Computed values

trigonal Pb₂NH (space group P-3m1)
functional: GGA-PBEsol
density of states N(E) averaged over approximately EF ± 0.2 eV: 0.302 states/eV per atom
average Fermi velocity: 6.259 10⁵ m/s

tetragonal ZrFeNiSi₂ (space group I-4m2)
functional: r2SCAN meta-GGA
a-axis length: 3.732 Å
lattice constant c: 9.677 Å
density: 6.455 g/cc
average nearest-neighbor distance ⟨dNN⟩: 2.371 Å

tetragonal In₄GaAl₃Sb₈ (space group I-4m2)
functional: TASK
calculated smallest valence-to-conduction band gap at the same k-point: 0.884 eV

orthorhombic Sr₂Cu (space group Pnnm)
functional: MACE-MPA-0 (machine-learned potential)
bulk modulus K: 19 GPa

Ca2CdZn3Te6 (space group P3m1)
functional: DFT-LDA
atomic volume: 32 Å³ per atom

orthorhombic Cs₃H₂F (space group Immm), at 1.5 GPa
functional: HSEsol+SOC
calculated smallest valence-to-conduction band gap at the same k-point: 3.602 eV

rhombohedral ScAlN₂ (space group R3m), +2% biaxial strain in the (0001) plane
functional: HSE06 hybrid DFT
calculated smallest valence-to-conduction band gap at the same k-point: 4.282 eV

tetragonal InGaAl₂N₄ (space group P-42m), at 2.5 GPa
functional: PET-OMat-S (machine-learned potential)
orientation-averaged phonon thermal conductivity at room temperature: 87.14 W m⁻¹ K⁻¹
lattice contribution to the thermal conductivity normal to the c axis at room temperature: 95.06 W m⁻¹ K⁻¹
c-axis lattice thermal conductivity at room temperature: 71.30 W m⁻¹ K⁻¹
direction-averaged lattice contribution to the thermal conductivity at room temperature with every element isotopically pure: 89.07 W m⁻¹ K⁻¹